First-principles data

DFT-PBE gives Ag₂GePbS₄ (space group C2/m, no. 12) a mean distance from the Ag site to its 6 nearest neighbours of 2.722 Å.

DFT-PBEsol gives AgCrO₂ (space group P2/m, no. 10) a mean distance from the Ag site to its 6 nearest neighbours of 2.632 Å.

DFT (r2SCAN) predicts that Ag3In2CoO6 (space group C2/m) has a mean distance from the Ag site to its 6 nearest neighbours of 2.758 Å.